First-principles data

Calculations on a neutral Nb vacancy in V2NbN3 in P-6m2 (24-atom cell, from the pure elements) with DFT-LDA (remark: doubtful: it includes the strain energy of another functional's geometry) yield a defect formation energy of 4.38 eV.

Calculations on a neutral lithium monovacancy (V(Li)) (site 1 of 2) in rhombohedral ordered LiTa₀.₅Nb₀.₅O₃ in R3 (40-atom cell, from the pure elements) with PET-OMat-S (machine-learned potential) yield a defect formation energy of 4.12 eV.